Computed values

| formula | space group | functional | result |
|---|---|---|---|
| Zn5Cu4La2 | Fmmm, orthorhombic | r2SCAN | shear modulus G 38.0 GPa; Young's modulus 99.6 GPa; lateral contraction ratio ν 0.31; calculated density 7.38 g cm⁻³; B 87.3 GPa; AU 0.18 |
| Te17Se12 | P1 | r²SCAN + SOC | valence-band spin splitting 94 meV; energy separation of the spin-split conduction bands 64 meV |
| Be3Pt4Nb | P4/mmm, tetragonal | r2SCAN | formation energy from the elements -0.79 eV per atom |
| Ce2Fe17H3 | R-3m | r2SCAN | formation energy from the elements -0.03 eV per atom |
| C11H12O7S | P21/m, monoclinic | r²SCAN+rVV10 | valence-band separation Ev1 − Ev2 0.00 eV |
| Ag3BaSb2 | C2/m, monoclinic | r²SCAN+rVV10 | maximum ρλ over the transport axes 140 ×10⁻¹⁶ Ω m² |
| Cr2InTl3Cl9 | P-3m1, trigonal | r²SCAN+U+rVV10 | formation energy from the elements -1.23 eV per atom |
| ZnCsF4 | C2/c, monoclinic | r2SCAN | Zn quadrupolar coupling constant CQ (absolute value) 7.23 MHz; Zn NQR frequency ν_NQR (highest line) 2.06 MHz |
| AgSO3F | P21, monoclinic | r2SCAN | energy above the convex hull 0.0 meV atom⁻¹; E_coh 3.83 eV per atom; calculated density 4.11 g cm⁻³ |
| NiMg14CuO16 | Pmmm, orthorhombic | r²SCAN+U | electron effective mass along a 1.0 m₀; electron effective mass along b 17 m₀ |
| AuPt2Sr2 | Immm, orthorhombic | r2SCAN | maximum ρλ over the transport axes 35.4 ×10⁻¹⁶ Ω m² |
| SrCu2 | P6/mmm | r2SCAN | ωp 5.26 eV; vF,rms 8.02 ×10⁵ m/s; figure of merit ρ0λ 14.7 ×10⁻¹⁶ Ω m²; minimum unscreened plasma frequency 4.31 eV; maximum plasma energy ħω_p 5.68 eV; figure of merit ρλ along the optimal transport axis 12.8 ×10⁻¹⁶ Ω m² |